Simulation summary

At the HSE06 level, a (101)-oriented surface of Ti$_6$CSb$_2$ [Fm-3m] (film 9.6 angstroms in thickness) shows an electronic DOS in a window of about ±0.2 eV centered on the Fermi energy of 0.720 states/eV per atom.
At the r2SCAN+SOC level, a (100)-oriented surface of MgHfBi [P4/nmm] (film 6.5 angstroms in thickness) shows an electronic DOS in a window of about ±0.2 eV centered on the Fermi energy of 0.608 states/eV per atom.
At the HSE06 level, Ti2NbAl3 [P-3m1] shows an electronic DOS in a window of about ±0.2 eV centered on the Fermi energy of 0.384 states/eV per atom.
According to PBEsol, a (0001)-oriented surface of Pd$_3$Te$_2$ [R32] (film 10.6 angstroms in thickness) has an electronic DOS in a window of about ±0.2 eV centered on the Fermi energy of 0.627 states/eV per atom.
At the HSE06 level, a (10-10)-oriented surface of Fe$_2$Co [P-3m1] (film 10.3 angstroms in thickness) shows an electronic DOS in a window of about ±0.2 eV centered on the Fermi energy of 0.247 states/eV per atom, a degree of spin polarisation around E$_F$ of -6.88 % and a maximum local spin moment of 3.264 μB.
At the PBEsol level, the (100) surface of Ni7Si3 [C2/m] (11.9 Å film) shows an electronic DOS in a window of about ±0.2 eV centered on the Fermi energy of 0.471 states/eV per atom.
At the HSE06 level, YAgAl [P-6m2] shows an electronic DOS in a window of about ±0.2 eV centered on the Fermi energy of 0.333 states/eV per atom.
At the AM05 level, a (111)-oriented surface of VW [Fd-3m] (film 14.1 angstroms in thickness) shows an electronic DOS in a window of about ±0.2 eV centered on the Fermi energy of 0.930 states/eV per atom.
According to PBEsol, Ir$_7$Rh$_3$ [C2/m] has an electronic DOS in a window of about ±0.2 eV centered on the Fermi energy of 1.004 states/eV per atom, a Hill-averaged shear modulus G$_H$ of 221.8 GPa, a VRH-averaged elastic modulus E of 552.6 GPa, a Poisson's ratio (Hill) of 0.245, a longitudinal sound speed in the polycrystalline material of 5.763 km s⁻¹ and a S-wave velocity of the polycrystalline material of 3.347 km s⁻¹.
According to PBEsol, MgLaYAl [F-43m] has an electronic DOS in a window of about ±0.2 eV centered on the Fermi energy of 0.698 states/eV per atom, a mean Fermi velocity ⟨v$_F$⟩ of 2.741 10⁵ m/s, a Hill-averaged shear modulus G$_H$ of 31.88 GPa, a VRH-averaged elastic modulus E of 79.09 GPa, a single-crystal elastic constant C11 of 70.85 GPa and a single-crystal elastic constant C12 of 40.77 GPa.
According to r2SCAN, the (10-11) surface of Li3In2 [R-3m] (3.9 Å film) has an electronic DOS in a window of about ±0.2 eV centered on the Fermi energy of 0.638 states/eV per atom.
At the HSE06 level, a (10-10)-oriented film of La$_2$PdAl$_6$ (approximately 10 Å thick, indexed in the ordered unit cell, with Zn on the outermost Al sites) shows an electronic DOS in a window of about ±0.2 eV centered on the Fermi energy of 0.427 states/eV per atom.
At the optB88-vdW level, a (110)-oriented surface of CaYAuSn [F-43m] (film 10.3 angstroms in thickness) (remark: doubtful) shows an electronic DOS in a window of about ±0.2 eV centered on the Fermi energy of 0.309 states/eV per atom.
According to HSE06, the (0001) surface of Fe2Ga3 [P-3m1] (19.5 Å film) has an electronic DOS in a window of about ±0.2 eV centered on the Fermi energy of 0.280 states/eV per atom, a degree of spin polarisation around E$_F$ of -16.63 % and a maximum local spin moment of 3.043 μB.
At the v2-sregTM level, the (001) surface of NpB12 [Fm-3m] (7.4 Å film) shows an electronic DOS in a window of about ±0.2 eV centered on the Fermi energy of 0.279 states/eV per atom, a degree of spin polarisation around E$_F$ of -27.73 % and a maximum local spin moment of 2.782 μB.
At the HSE06 level, a (010)-oriented surface of NbMoAl$_6$ [C2/m] (film 3.9 angstroms in thickness) shows an electronic DOS in a window of about ±0.2 eV centered on the Fermi energy of 0.321 states/eV per atom, a degree of spin polarisation around E$_F$ of 1.85 % and a maximum local spin moment of 0.073 μB.
At the HSE06 level, a (110)-oriented surface of TiRh$_5$Ga$_4$ [P4/mmm] (film 6.2 angstroms in thickness) shows an electronic DOS in a window of about ±0.2 eV centered on the Fermi energy of 0.370 states/eV per atom.
At the HSE06 level, the (001) surface of Ti5VGa6 [Immm] (17.5 Å film) shows an electronic DOS in a window of about ±0.2 eV centered on the Fermi energy of 0.431 states/eV per atom.
According to PBEsol, Au$_5$Sn [R32] has an electronic DOS in a window of about ±0.2 eV centered on the Fermi energy of 0.272 states/eV per atom.
At the PBEsol level, a (11-20)-oriented surface of Co$_4$PdNi [P-6m2] (film 7.6 angstroms in thickness) shows an electronic DOS in a window of about ±0.2 eV centered on the Fermi energy of 1.070 states/eV per atom, a degree of spin polarisation around E$_F$ of -74.36 % and a maximum local spin moment of 1.967 μB.
At the PBEsol level, a (010)-oriented surface of ScCoTiSi$_2$ [C2/m] (film 7.7 angstroms in thickness) shows an electronic DOS in a window of about ±0.2 eV centered on the Fermi energy of 1.002 states/eV per atom.
According to PBEsol, the (11-20) surface of PdSn [P63/mmc] (6.1 Å film) has an electronic DOS in a window of about ±0.2 eV centered on the Fermi energy of 0.453 states/eV per atom.
According to PBEsol, the (010) surface of AgCu9 [C2/m] (3.6 Å film) has an electronic DOS in a window of about ±0.2 eV centered on the Fermi energy of 0.423 states/eV per atom.
According to WC, the (110) surface of LaNi3Zn2 [Cmcm] (6.1 Å film) has an electronic DOS in a window of about ±0.2 eV centered on the Fermi energy of 0.688 states/eV per atom.